Q: What does r²SCAN give for Mo2TbLiO8 in C2?
A: The energy of formation is -2.6 eV per atom.

Task: estimate the DD-r²SCANH with spin-orbit coupling result for Zn3YN3 in P6_3/mmc.
Answer: excess of the least direct gap over the band gap by DD-r2SCANH 0.00 eV